FeCrTeO6 [P42nm, #102], start: r²SCAN by G0W0 from r2SCAN -> band gap by G0W0 from r2SCAN 2.22 eV, least direct gap within one spin by G0W0 from r2SCAN 2.22 eV, splitting of the conduction edge between the spins by G0W0 from r2SCAN 0.83 eV, splitting of the valence edge between the spins by G0W0 from r2SCAN 0.78 eV
MgZn4O5 [P3m1] by r2SCAN meta-GGA -> density 5.14 g/cm³, energy above competing phases 22 meV/atom, cohesive energy 4.06 eV/atom